{"compound": "orthorhombic Ni2Mn8N9 (nickel manganese nitride)", "space_group": "Cmmm, orthorhombic", "method": "r2SCAN", "remark": "the magnetic order is undecided", "net magnetic moment μ [μB per atom]": 0.04}
{"compound": "tetragonal bismuth pyrotitanate (Bi2Ti2O7)", "space_group": "P41212, tetragonal", "method": "r²SCAN+U", "net magnetic moment μ [μB per atom]": 0.00}
{"compound": "monoclinic Cr3 Fe2 O16 Pb4 Sb3", "space_group": "Cm, monoclinic", "method": "r²SCAN+U", "net magnetic moment μ [μB per atom]": 0.00}
{"compound": "orthorhombic HgZn2Se3 (mercury zinc selenide)", "space_group": "Cmc21, orthorhombic", "method": "r2SCAN", "net magnetic moment μ [μB per atom]": 0.00}